Task: estimate the GGA-PBEsol result for cubic perovskite PbTiO3 (initialized in Pm-3m symmetry) (remark: doubtful: it includes the strain energy of another functional's geometry).
Answer: total-energy difference E − E_P4mm 12.45 meV per atom